First-principles data

We ran r2SCAN+rVV10 on FeS [Cmme] and found that its mean phonon frequency (Fe) is 198 cm-1 and its mean phonon frequency (S) is 263 cm-1.
When FeAlO3 [Pna2_1] is calculated with r2SCAN+U, the mean phonon frequency (Fe) is 258 cm-1, the mean phonon frequency (Al) is 438 cm-1 and the mean phonon frequency (O) is 485 cm-1.
When Cs3ZnH5 [I4/mcm] is calculated with r2SCAN, the mean phonon frequency (Cs) is 50 cm-1, the mean phonon frequency (Zn) is 119 cm-1 and the mean phonon frequency (H) is 790 cm-1.
When TaV2O6 [Amm2] is calculated with r2SCAN+U, the mean phonon frequency (Ta) is 156 cm-1, the mean phonon frequency (V) is 299 cm-1 and the mean phonon frequency (O) is 447 cm-1.
When Ba7Ga(BO3)6 [R-3] is calculated with r2SCAN, the mean phonon frequency (Ba) is 93 cm-1, the mean phonon frequency (Ga) is 192 cm-1, the mean phonon frequency (B) is 852 cm-1 and the mean phonon frequency (O) is 430 cm-1.
We ran r2SCAN on CaAuAl [Pnma] and found that its mean phonon frequency (Ca) is 171 cm-1, its mean phonon frequency (Au) is 78 cm-1 and its mean phonon frequency (Al) is 225 cm-1.
When Mg14ZnNiO16 [P4/mmm] is calculated with r2SCAN+U, the mean phonon frequency (Mg) is 349 cm-1, the mean phonon frequency (Zn) is 186 cm-1, the mean phonon frequency (Ni) is 230 cm-1 and the mean phonon frequency (O) is 445 cm-1.
When C2H6O2 [P212121] is calculated with r2SCAN+rVV10, the mean phonon frequency (C) is 818 cm-1, the mean phonon frequency (H) is 1717 cm-1 and the mean phonon frequency (O) is 457 cm-1.
We ran r2SCAN on SrCuCr2O8 [P-1] and found that its mean phonon frequency (Sr) is 84 cm-1, its mean phonon frequency (Cu) is 192 cm-1, its mean phonon frequency (Cr) is 446 cm-1 and its mean phonon frequency (O) is 441 cm-1.
We ran r2SCAN on Ti2Sn3O10 [Cmm2] and found that its mean phonon frequency (Ti) is 283 cm-1, its mean phonon frequency (Sn) is 209 cm-1 and its mean phonon frequency (O) is 455 cm-1.
We ran r2SCAN on lithium hydrogen selenite (LiHSeO3) [P2_12_12_1] and found that its mean phonon frequency (Li) is 407 cm-1, its mean phonon frequency (H) is 1619 cm-1, its mean phonon frequency (Se) is 241 cm-1 and its mean phonon frequency (O) is 423 cm-1.
We ran r2SCAN on cubic Y2O3 [Ia-3] and found that its mean phonon frequency (Y) is 199 cm-1 and its mean phonon frequency (O) is 402 cm-1.